compound & method & remark & result \\
\hline
rhombohedral BaNiF$_6$(11$\bar{2}$0)/hexagonal MoTe$_2$(0001) & r2SCAN+rVV10 with HSE06 band edges & - & band offset VBM(BaNiF$_6$) − VBM(MoTe$_2$) -3.34 eV; band offset CBM(BaNiF$_6$) − CBM(MoTe$_2$) -0.563 eV \\
β-Ta$_2$N(0001)/cubic Rb$_2$S(111) stack & r2SCAN+rVV10 with HSE06 band edges & this method failed a lab check: a barrier's change between two metals on one substrate & n-type SBH 0.226 eV; p-type SBH 2.73 eV \\
F-43m CuI(110) on F-43m CdS(110) & r2SCAN+rVV10 & - & W$_{sep}$ 0.853 J m-2; minimum atom–atom distance between film and substrate 2.21 Å; interfacial dipole shift -0.102 eV \\
face-centered cubic Pt(110)/monoclinic ZnV$_2$O$_6$(001) & r2SCAN+rVV10 & this method failed a lab check: work of separation & W$_{sep}$ 1.30 J m-2 \\
beta-aluminium arsenate & G0W0 with spin-orbit coupling & - & calculated VBM–CBM gap 8.1 eV \\
orthorhombic NdRhO$_3$(001)/tetragonal SnO$_2$(100) & r2SCAN+rVV10 & - & W$_{sep}$ 2.99 J m-2; minimum atom–atom distance between film and substrate 1.98 Å; interfacial dipole shift -2.08 eV \\
orthorhombic GaO$_2$H(100)/trigonal SiO$_2$(10$\bar{1}$1), coincidence cell 2 & r2SCAN+rVV10 & - & minimum atom–atom distance between film and substrate 1.66 Å \\
P63/mmc NiAs(10-10) on Fm-3m YN(100) & r2SCAN+rVV10 & this method failed a lab check: work of separation & W$_{sep}$ 1.25 J m-2 \\